DFT results

We ran rVV10 on PbRuO<sub>3</sub> (lead ruthenium oxide) (space group P2<sub>1</sub>/m, No. 11) and found that its formation energy per atom is -1.14 eV/atom.
When Sc3Cu2 (space group P4/mmm) is calculated with BEEF-vdW (remark: doubtful: it includes the strain energy of another functional's geometry), the formation energy per atom is -0.20 eV/atom.